{"formula": "beta-aluminium titanate", "xc": "rigid-ion Morse (force field)", "remark": "doubtful: it relaxed to a cell whose proportions differ from the given one's by over 8%", "atomic volume [A^3/atom]": 10.2}
{"formula": "Hf5Au3", "sg": "P4/mmm", "case": "strained +4.5% in shear between [110] and [001]", "xc": "BEEF-vdW", "mean density of states in a window of roughly ±0.2 eV centred on EF [states/eV per atom]": 0.710}
{"formula": "Ni3Sn", "sg": "P63/mmc", "case": "under uniaxial strain of -2% in the [0001] direction", "measured": "unstrained Ni3Sn (DO19, P63/mmc): a = 5.29, c = 4.24 Å", "xc": "DFT-r2SCAN", "cell length a [Å]": 5.282, "unit-cell parameter c [Å]": 4.126, "crystallographic density Dx [g/cc]": 9.819, "average distance from each atom to its closest neighbor [Å]": 2.542, "minimum first-shell coordination distance d_min of Ni [Å]": 2.520, "distance from Ni to its farthest first-shell neighbor [Å]": 2.762}
{"formula": "TmMn2Sn2", "sg": "I4/mmm", "case": "on the lattice of TmMn2Ge2", "xc": "SCAN+rVV10", "mean density of states in a window of roughly ±0.2 eV centred on EF [states/eV per atom]": 0.821, "spin polarisation near the Fermi level [%]": -65.74, "largest local spin magnetic moment μ_spin [μ_B]": 2.317}